Relaxed structures from a DFT study of the gas-phase ligand exchange Co(acac)2 + BCl3 → Co(acac)Cl + BCl2OC(CH3)(CHC(CH3)(O)); acac: acetylacetonate

They can include metastable forms and fragments. Learned potentials proposed many of the starting structures.

The products' complex (1 B, 10 C, 3 Cl, 1 Co, 14 H and 4 O atoms, quartet), relaxed in ωB97X-D3(BJ):
33
pbc="F F F"
Co -0.466 1.064 0.247
C -2.66 -2.359 1.388
H -1.84 -2.935 1.846
H -2.82 -2.762 0.376
H -3.575 -2.491 1.98
C -2.239 -0.913 1.278
O -1.165 -0.716 0.617
C -3.022 0.08 1.892
H -3.911 -0.251 2.429
C -2.754 1.465 1.889
C -3.689 2.399 2.618
H -4.086 3.135 1.902
H -4.522 1.873 3.103
H -3.115 2.957 3.374
O -1.767 2.028 1.317
C 1.089 -2.499 -1.374
H 1.148 -2.872 -2.403
H 0.049 -2.233 -1.121
H 1.411 -3.276 -0.664
C 1.917 -1.278 -1.177
O 1.889 -0.8 0.032
C 2.609 -0.632 -2.192
H 2.592 -1.023 -3.207
C 3.087 0.656 -1.94
C 3.531 1.584 -3.017
H 2.708 2.301 -3.174
H 3.728 1.052 -3.956
H 4.418 2.145 -2.691
O 3.105 1.154 -0.747
Cl 4.163 -0.158 1.371
B 2.701 0.359 0.422
Cl -0.087 1.499 -1.893
Cl 1.573 1.447 1.475

An intermediate (1 B, 10 C, 3 Cl, 1 Co, 14 H and 4 O atoms, quartet), relaxed in ωB97X-D3(BJ):
33
pbc="F F F"
Co 0.782 -0.829 0.209
C -1.188 -4.398 1.286
H -0.373 -4.823 1.892
H -1.161 -4.9 0.306
H -2.15 -4.598 1.775
C -0.929 -2.924 1.088
O 0.168 -2.644 0.502
C -1.878 -1.99 1.545
H -2.767 -2.387 2.034
C -1.787 -0.589 1.422
C -2.901 0.274 1.966
H -3.288 0.91 1.155
H -2.482 0.942 2.734
H -3.722 -0.313 2.398
O -0.827 0.051 0.882
C 0.392 0.232 -3.945
H -0.486 0.833 -4.228
H 0.216 -0.827 -4.171
H 1.246 0.598 -4.538
C 0.694 0.408 -2.477
O 0.85 -0.625 -1.791
C 0.8 1.76 -1.989
H 0.523 2.559 -2.677
C 1.311 2.129 -0.773
C 1.466 3.559 -0.369
H 2.508 3.762 -0.084
H 0.845 3.751 0.519
H 1.167 4.227 -1.186
O 1.678 1.185 0.083
Cl 4.236 1.851 0.816
B 2.573 1.263 1.263
Cl 2.654 -0.611 1.694
Cl 1.83 2.163 2.657

The reactants' complex (1 B, 10 C, 3 Cl, 1 Co, 14 H and 4 O atoms, quartet), relaxed in ωB97X-D3(BJ):
33
pbc="F F F"
Co 0.029 -0.259 0.25
C 3.627 -2.405 0.884
H 3.183 -3.372 1.163
H 3.928 -1.903 1.816
H 4.511 -2.575 0.256
C 2.575 -1.566 0.198
O 1.533 -1.335 0.883
C 2.811 -1.107 -1.118
H 3.762 -1.382 -1.573
C 1.939 -0.333 -1.897
C 2.366 0.063 -3.288
H 3.39 -0.26 -3.514
H 2.291 1.155 -3.397
H 1.674 -0.384 -4.018
O 0.778 0.079 -1.535
C -1.637 2.715 2.731
H -2.613 2.808 3.224
H -0.835 2.762 3.483
H -1.492 3.565 2.045
C -1.499 1.436 1.942
O -0.355 1.249 1.416
C -2.606 0.569 1.837
H -3.517 0.867 2.356
C -2.638 -0.657 1.143
C -3.906 -1.477 1.153
H -4.256 -1.599 0.116
H -4.702 -1.021 1.756
H -3.679 -2.481 1.541
O -1.677 -1.162 0.479
Cl -0.751 1.366 -4.205
B -0.698 1.947 -2.56
Cl -1.992 1.524 -1.467
Cl 0.456 3.173 -2.102
